First-principles data

We ran r2SCAN+rVV10 on Ni (111)/LiGaO<sub>2</sub> (010) and found that its equilibrium interface separation d<sub>eq</sub> is 1.78 Å.
We ran r2SCAN+rVV10 on Zn(0001) on LaScO3(010) (orthorhombic perovskite structure) and found that its equilibrium interface separation d<sub>eq</sub> is 2.07 Å.
When Pt (111)/Nb<sub>2</sub>O<sub>5</sub> (100) is calculated with r2SCAN+rVV10, the equilibrium interface separation d<sub>eq</sub> is 2.04 Å.
We ran r2SCAN+rVV10 on Zn (0001)/β-gallia-structured Ga<sub>2</sub>O<sub>3</sub> (010) and found that its equilibrium interface separation d<sub>eq</sub> is 2.02 Å.
When Ir (001)/BaF<sub>2</sub> (111) is calculated with r2SCAN+rVV10, the equilibrium interface separation d<sub>eq</sub> is 2.18 Å.
We ran r2SCAN+rVV10 on Hf (0001)/tetragonal zirconia-structured HfO<sub>2</sub> (001) and found that its equilibrium interface separation d<sub>eq</sub> is 1.45 Å.
We ran r2SCAN+rVV10 on Sb(0001) on LaAlO3(11−20) (rhombohedral perovskite structure) and found that its equilibrium interface separation d<sub>eq</sub> is 2.58 Å.
When Ag(001) on AlF3(10−10) (rhombohedral trifluoride structure) is calculated with r2SCAN+rVV10, the equilibrium interface separation d<sub>eq</sub> is 2.48 Å.
When Tl(0001) on TiO2(001) (brookite structure) is calculated with r2SCAN+rVV10, the equilibrium interface separation d<sub>eq</sub> is 2.38 Å.
We ran r2SCAN+rVV10 on Pt (111)/rutile-structured TiO<sub>2</sub> (100) and found that its equilibrium interface separation d<sub>eq</sub> is 1.95 Å.
We ran r2SCAN+rVV10 on Cu (111)/PbF<sub>2</sub> (111) and found that its equilibrium interface separation d<sub>eq</sub> is 2.15 Å.
We ran r2SCAN+rVV10 on Cr (110)/tetragonal zirconia-structured HfO<sub>2</sub> (001) and found that its equilibrium interface separation d<sub>eq</sub> is 1.62 Å.
When Fe(110) on Ga2O3(01−12) (corundum structure) is calculated with r2SCAN+rVV10, the equilibrium interface separation d<sub>eq</sub> is 1.70 Å.
We ran r2SCAN+rVV10 on V(110) on ZrO2(210) (polar orthorhombic hafnia structure) and found that its equilibrium interface separation d<sub>eq</sub> is 1.32 Å.
We ran r2SCAN+rVV10 on Bi(0001) on Li2CO3(001) (zabuyelite structure) and found that its equilibrium interface separation d<sub>eq</sub> is 3.13 Å.
When RuAl (110)/AlF<sub>3</sub> (11−20) is calculated with r2SCAN+rVV10, the equilibrium interface separation d<sub>eq</sub> is 2.56 Å.